Computed values

Ru3Ni2Cu (P4mm), -0.75% biaxial strain in the (001) plane by DFT (r2SCAN) → density of states N(E) averaged over approximately EF ± 0.2 eV 1.173 states/eV per atom, elastic strain energy 1.260 meV/atom, average of the two in-plane principal stresses (tension taken as positive) -2.123 GPa